First-principles data

r2SCAN+rVV10 run on Co8 Ni1 Rh1 (No. 83) finished: electronic density of states near the Fermi level (within about 0.4 eV) = 0.903 states/eV per atom, degree of spin polarisation around E_F = -68.61 %, largest single-site spin moment (m_max) = 1.995 μB, alloy formation enthalpy from the I4/m parent compounds RhCo₄ and NiCo₄ = 4.586 meV atom⁻¹